First-principles data

formula & symmetry & functional & result \\
\hline
SrPdGaGe$_2$ & I-4m2 & r2SCAN & mean Bader basin volume (Sr) 18.5 Å³; mean Bader basin volume (Pd) 21.5 Å³; mean Bader basin volume (Ga) 17.3 Å³; mean Bader basin volume (Ge) 21.7 Å³ \\
PuI$_2$Cl & Immm & r2SCAN+rVV10 & mean Bader basin volume (Pu) 22.0 Å³; mean Bader basin volume (I) 51.2 Å³; mean Bader basin volume (Cl) 35.6 Å³ \\
CaCu$_4$Ge$_2$ & R-3m & r2SCAN & mean Bader basin volume (Ca) 14.3 Å³; mean Bader basin volume (Cu) 13.0 Å³; mean Bader basin volume (Ge) 22.8 Å³ \\
PaCo$_2$SiC & Cmcm & r2SCAN & mean Bader basin volume (Pa) 17.8 Å³; mean Bader basin volume (Co) 11.8 Å³; mean Bader basin volume (Si) 13.3 Å³; mean Bader basin volume (C) 10.9 Å³ \\
C$_7$H$_{10}$CuF$_6$NS$_2$ & C2/c & r2SCAN+rVV10 & mean Bader basin volume (N) 10.1 Å³; mean Bader basin volume (H) 6.4 Å³; mean Bader basin volume (Cu) 13.1 Å³; mean Bader basin volume (C) 7.5 Å³; mean Bader basin volume (S) 27.7 Å³; mean Bader basin volume (F) 14.7 Å³ \\
Bi3S4 & C2/m & r2SCAN+rVV10 & mean Bader basin volume (Bi) 24.0 Å³; mean Bader basin volume (S) 30.3 Å³ \\
Ba$_3$Mg$_4$ & I4/mmm & r2SCAN & mean Bader basin volume (Ba) 42.9 Å³; mean Bader basin volume (Mg) 36.6 Å³ \\
Y3Cu5Al6 & Pmmn & r2SCAN & mean Bader basin volume (Y) 15.5 Å³; mean Bader basin volume (Cu) 22.4 Å³; mean Bader basin volume (Al) 13.5 Å³ \\
C$_{14}$H$_{12}$CdN$_4$O$_5$S$_2$ & C2/c & r2SCAN+rVV10 & mean Bader basin volume (Cd) 15.5 Å³; mean Bader basin volume (C) 9.6 Å³; mean Bader basin volume (O) 17.8 Å³; mean Bader basin volume (N) 16.5 Å³; mean Bader basin volume (H) 4.5 Å³; mean Bader basin volume (S) 30.7 Å³ \\
InSnF$_6$ & Fm-3m & r2SCAN & mean Bader basin volume (In) 12.1 Å³; mean Bader basin volume (Sn) 12.2 Å³; mean Bader basin volume (F) 17.3 Å³ \\
Sr$_3$InRhO$_6$ & R-3c & r2SCAN & mean Bader basin volume (Sr) 16.0 Å³; mean Bader basin volume (In) 13.3 Å³; mean Bader basin volume (Rh) 11.4 Å³; mean Bader basin volume (O) 13.4 Å³ \\
SrCe2O4 & Pnma & r2SCAN+U & mean Bader basin volume (Sr) 17.2 Å³; mean Bader basin volume (Ce) 17.9 Å³; mean Bader basin volume (O) 15.3 Å³ \\
Ce5AgSn3 & P63/mcm & r2SCAN & mean Bader basin volume (Ce) 24.7 Å³; mean Bader basin volume (Ag) 27.0 Å³; mean Bader basin volume (Sn) 38.8 Å³ \\
TlBiCdSe3 & P21/m & r2SCAN+rVV10 & mean Bader basin volume (Tl) 30.8 Å³; mean Bader basin volume (Bi) 24.0 Å³; mean Bader basin volume (Cd) 19.4 Å³; mean Bader basin volume (Se) 33.5 Å³ \\
SrHfVO5 & No. 15 & r2SCAN+U & mean Bader basin volume (Sr) 17.1 Å³; mean Bader basin volume (Hf) 10.0 Å³; mean Bader basin volume (V) 8.6 Å³; mean Bader basin volume (O) 15.5 Å³ \\
HfNb$_3$Sn$_2$C$_2$ & P3m1 & r2SCAN & mean Bader basin volume (Hf) 13.5 Å³; mean Bader basin volume (Nb) 14.0 Å³; mean Bader basin volume (Sn) 24.8 Å³; mean Bader basin volume (C) 12.2 Å³ \\